DFT results

* pyrochlore mercury pyroantimonate: r²SCAN+rVV10 formation energy per atom -1.3 eV per atom
* Mn5(AsO4)3Cl [P63/m]: r²SCAN+U formation energy per atom -1.8 eV per atom
* Ag2BeGeSe4 [I-4]: r²SCANh formation energy per atom -0.5 eV per atom
* Sr2CdO2I2 [C2/m]: HSEsol formation energy per atom -2.0 eV per atom
* LuAl3C3 [Pbca]: r²SCAN formation energy per atom -0.5 eV per atom
* BaAlO(BO3) [Cccm]: r²SCAN formation energy per atom -3.1 eV per atom
* NaInO2 (sodium indate) [R-3m]: r²SCAN formation energy per atom -1.9 eV per atom
* VNi15Al4 [P4/mmm]: r²SCAN formation energy per atom -0.4 eV per atom